At the revPBE+D3 level, paraelectric CsH2PO4 shows a polycrystalline shear modulus G of 8.83 GPa, an E (polycrystalline average) of 23.2 GPa, an isotropic transverse contraction ratio of 0.314, an elastic stiffness coefficient c11 of 71.6 GPa, an elastic stiffness coefficient c12 of 9.3 GPa and an elastic stiffness coefficient c13 of 8.7 GPa. At the B3LYP level, orthorhombic VOCl in Pmmn, No. 59 (remark: it relaxed far from the starting structure; in its own antiferromagnetic order) shows a net magnetic moment μ of 0.00 μB per atom. When Na3Li(SO4)2·6H2O (R3c) is measured, a = 8.44, c = 30.19 Å. At the GGA-PBEsol level, rhombohedral Na3Li(SO4)2·6H2O in R3c, No. 161 shows a cell parameter a of 8.393 Å and a lattice constant c of 30.145 Å. Measurements on Bi4Ge3O12 (I-43d) find a refractive index of 2.15 (298 K). According to HSE06+D3, Bi4Ge3O12 in I-43d (remark: of the electrons alone, at long wavelengths) has a refractive index n of 1.99 and an optical birefringence of 0.000.